Relaxed structures from a DFT study of the aqueous cleavage of the Ta-N bond of TaO(OH)2-NHTaO(OH)2 (a cluster model of the oxidised surface of a nitride of Ta) by HF; 3 further explicit waters

They can include metastable forms and fragments. Learned potentials proposed many of the starting structures.

An intermediate (1 F, 12 H, 1 N, 9 O and 2 Ta atoms, singlet), relaxed in B3LYP-D4 in a continuum of water:
25
pbc="F F F"
O 1.554 2.543 -2.032
Ta 0.31 2.072 -0.88
O -1.43 1.937 -1.828
O -0.117 3.751 0.041
N 0.288 -0.129 -1.096
Ta -1.211 -1.392 0.011
O -2.51 -0.339 -0.899
O 0.623 -2.44 0.691
O -2.358 -2.602 0.898
F -0.865 -2.624 -1.485
O -0.806 -0.268 1.511
O 1.188 1.427 0.857
O 2.538 -0.854 1.447
H -1.463 2.041 -2.792
H -0.667 3.774 0.839
H 1.23 -0.476 -0.894
H 1.006 -3.087 0.075
H 1.39 -1.871 1.039
H -2.274 0.539 -1.305
H 2.716 -0.86 2.4
H 0.146 -0.319 -2.094
H -2.784 -3.383 1.269
H 1.442 2.142 1.46
H -0.068 0.392 1.507
H 2.121 0.028 1.26

An intermediate (1 F, 12 H, 1 N, 9 O and 2 Ta atoms, singlet), relaxed in B3LYP-D4 in a continuum of water:
25
pbc="F F F"
O 2.104 1.124 -2.508
Ta 1.144 1.367 -0.872
O -0.038 1.785 1.004
O -0.407 2.175 -1.672
N 0.002 -0.518 -0.991
Ta -1.177 -1.691 0.569
O 0.446 -1.456 1.56
O -1.954 0.081 1.137
O -0.674 -3.363 -0.301
F -2.586 -1.573 -0.827
O -2.191 -2.62 1.962
O 2.19 0.148 0.322
O 2.127 2.912 -0.244
H -0.848 1.183 1.112
H -1.355 2.173 -1.477
H 0.708 -1.204 -1.283
H 0.477 1.692 1.822
H 1.199 -0.898 1.225
H 2.996 0.756 -2.606
H -2.672 -2.142 2.654
H -0.621 -0.424 -1.799
H -1.146 -3.796 -1.027
H 2.897 0.566 0.837
H 2.173 3.324 0.631
H -2.795 0.396 0.773

The products' complex (1 F, 12 H, 1 N, 9 O and 2 Ta atoms, singlet), relaxed in B3LYP-D4 in a continuum of water:
25
pbc="F F F"
O 3.216 0.171 -0.781
Ta 1.352 -0.186 -1.2
O 1.743 -1.124 -2.837
O -0.504 0.263 -1.511
N 1.545 1.821 -2.353
Ta -2.067 -0.459 2.008
O 1.06 1.242 0.502
O -2.462 -0.714 0.092
O -1.132 1.06 1.899
F -1.935 -0.873 3.936
O -3.956 -0.044 2.387
O 1.009 -1.624 -0.024
O -0.8 -2.015 1.844
H 1.059 -1.445 -3.446
H -1.231 -0.111 -0.951
H 1.47 2.625 -1.723
H -2.895 -1.512 -0.247
H -0.464 -2.425 2.654
H 1.792 1.303 1.136
H -4.319 -0.121 3.281
H 0.804 1.929 -3.051
H 0.343 -1.811 0.704
H 3.725 0.949 -0.516
H 2.438 1.916 -2.845
H 0.206 1.184 1.042

The reactants' complex (1 F, 12 H, 1 N, 9 O and 2 Ta atoms, singlet), relaxed in B3LYP-D4 in a continuum of water:
25
pbc="F F F"
O -3.126 1.33 0.22
Ta -1.849 0.137 0.386
O -0.885 0.955 2.16
O -2.803 -1.143 1.519
N -0.189 1.37 -0.501
Ta 1.806 0.616 -1.021
O 2.599 1.785 -2.064
O 2.7 -1.117 -1.139
O 2.385 1.138 0.729
F 1.22 -0.203 2.618
O 0.431 -0.288 -2.506
O -1.873 -0.778 -1.369
O -0.11 -1.459 0.785
H -1.457 1.01 2.943
H -2.324 -1.918 1.851
H -0.034 2.171 0.121
H 3.433 -1.264 -1.756
H 0.014 0.514 2.451
H 0.368 -1.935 0.088
H 0.552 -1.158 1.466
H -0.61 1.77 -1.348
H 2.021 0.645 1.519
H -2.595 -0.573 -1.983
H -0.476 -0.568 -2.169
H 0.802 -1.039 -2.998

The reactants' complex (1 F, 12 H, 1 N, 9 O and 2 Ta atoms, singlet), relaxed in B3LYP-D4 in a continuum of water:
25
pbc="F F F"
O -1.205 1.649 -2.964
Ta -0.429 0.252 -1.854
O 1.316 1.079 -1.75
O -0.109 -1 -3.266
N 0.547 -1.133 -0.313
Ta 1.278 -0.444 1.611
O 2.146 -1.713 2.45
O 0.803 1.086 2.712
O -0.686 -1.178 2.208
F -2.46 0.263 1.358
O 2.678 0.461 0.58
O -2.06 -0.533 -1.17
O -0.87 1.573 -0.103
H -1.448 2.541 -2.676
H -0.703 -1.72 -3.527
H 1.367 -1.512 -0.801
H 0.916 1.081 3.675
H -2.391 -0.439 -0.248
H -1.494 1.183 0.59
H -0.904 -2.109 2.043
H -0.092 -1.924 -0.195
H -1.492 -0.596 1.886
H 1.936 0.998 -0.991
H 3.536 0.045 0.404
H -0.179 2.089 0.341
